Simulation summary

- SrAgBiSe$_3$ (P2$_1$/m, #11), neutral bismuth vacancy, 24-atom host supercell: r2SCAN meta-GGA mean outward displacement of first-shell atoms from the defect site 0.026 Å, largest displacement of a host atom 0.300 Å